Simulation summary

## h-boron nitride [P6₃/mmc], antisite nitrogen on the boron sublattice neighboring boron-site aluminum, at the measured lattice, charge +1, spin 1/2, about C1 symmetry, nucleus: B with 3 N at 1.43 to 1.47 Å, 2.48 Å from the atom with the most spin
DFT-HSE06 results
quadrupole coupling eQVzz/h of ¹¹B: 3.46 MHz
field-gradient asymmetry η: 0.33
net spin on the atom (in its Voronoi cell): 0.011 electrons
net p spin on the atom (in its PAW sphere): 0.003 electrons